CaSc2O4 (Pnma), (001) surface / r²SCAN / molecular adsorption energy of H$_2$ with the functional used -0.16 eV